Simulation summary

tetragonal yttrium oxytelluride (space group I4/mmm) by PBEsol (remark: doubtful: two programs disagree under PBEsol) => birefringence (extraordinary less ordinary index) -0.372
cubic Li-Lu-Ni-Pb compound LiLuNiPb (space group F-43m) by EV93 => birefringence (extraordinary less ordinary index) 0.000
rhombohedral InAlO3 (indium aluminum oxide) (space group R3c) by PBEsol (remark: doubtful: two programs disagree under PBEsol) => birefringence (extraordinary less ordinary index) -0.065
cubic FrKGaAgCl6 (space group F-43m) by PBEsol => birefringence (extraordinary less ordinary index) 0.000